Calculated properties

DFT-r2SCAN run on missing O atom with 2 Cl atoms added, near the boundary of amorphous SiO₂ on amorphous InGaZnO₄, a-InGaZnO₄ side of interface 1, d = 0.8 Å (remark: one site in one model; a metastable level in HSE06; includes a wider rearrangement of the stack; its depth differs with its charge; the same calculation in HSE06 missed its lab check) finished: E(+2/+1) − EV, with EV of amorphous InGaZnO₄ = 0.24 eV
DFT-HSE06 run on N on O's site near the interface of amorphous Al2O3 on amorphous InGaZnO4, 0.2 Å into the amorphous InGaZnO4 from interface 1 (remark: one site in one model; a metastable level; the glass itself may hold the carrier; includes a wider rearrangement of the stack; this method missed its lab check) finished: E(+4/+3) − EV, with EV of amorphous InGaZnO₄ = 2.15 eV